{"formula": "ordered GaSe0.5S0.5", "case": "sheet", "xc": "HSEsol", "valence band maximum below the vacuum level [eV]": 6.58}
{"formula": "rhombohedral InBNAs", "sg": "R3m", "xc": "DFT (PBE)", "mean density of states in a window of roughly ±0.2 eV centred on EF [states/eV per atom]": 0.043}
{"formula": "trigonal B3PAsSb", "sg": "P3m1", "xc": "DFT (PBE)", "ΔEf [eV/atom]": 0.09}
{"formula": "tetragonal TiNbO4", "sg": "I-4m2", "xc": "r2SCAN meta-GGA", "mean density of states in a window of roughly ±0.2 eV centred on EF [states/eV per atom]": 0.435, "spin polarization around the Fermi energy [%]": 77.92, "maximum spin magnetic moment on a single atom [μB]": 0.450}
{"formula": "SiO2", "sg": "P6522", "case": "+1.5% uniaxial strain along [0001], other dimensions held", "xc": "non-SCC DFTB (tight binding)", "elastic strain energy [meV/atom]": 1.999, "uniaxial stress (tension positive) [GPa]": 2.481}
{"formula": "Ti2Ag", "sg": "I4/mmm", "case": "-1% biaxial strain in the (001) plane", "xc": "r2SCAN meta-GGA", "mean density of states in a window of roughly ±0.2 eV centred on EF [states/eV per atom]": 0.641, "average Fermi velocity [10⁵ m/s]": 3.658, "elastic strain energy [meV/atom]": 1.036, "average in-plane stress (tensile positive) [GPa]": -0.907}
{"formula": "monoclinic NiVSbO6", "sg": "Cc", "xc": "r2SCAN+rVV10", "remark": "not the ground state", "calculated bandgap [eV]": 1.06}
{"formula": "rhombohedral Bi8Se9", "sg": "R-3m", "xc": "rVV10", "V/N [Å^3/atom]": 30.8}
{"formula": "cubic BTO", "sg": "Pm-3m", "case": "-1% uniaxial strain parallel to [001]", "expt.": "unstrained BaTiO3 (Pm-3m): band gap 3.41 eV (thermal gap from high-temperature equilibrium conductivity (above 600 C), conductivity minimum vs PO2)", "xc": "PBEsol+U", "calculated smallest valence-to-conduction band gap at the same k-point [eV]": 2.350}
{"formula": "tetragonal Sr2CaZr2O7", "sg": "I4mm", "xc": "r2SCAN meta-GGA", "remark": "doubtful: it includes the strain energy of another functional's geometry", "ΔEf [eV/atom]": -3.48}
{"formula": "Ba2TiSnO6", "sg": "P4/mmm", "case": "-0.5% biaxial strain in the (001) plane", "xc": "CHGNet 0.3.0 (machine-learned potential)", "elastic strain energy [meV/atom]": 0.601, "average in-plane stress (tensile positive) [GPa]": -1.391}
{"formula": "rhombohedral ordered Sn0.2Si0.8C", "sg": "R3m", "case": "+2.4% biaxial strain parallel to (11-20)", "xc": "GFN1-xTB (tight binding)", "V/N [Å^3/atom]": 12.1}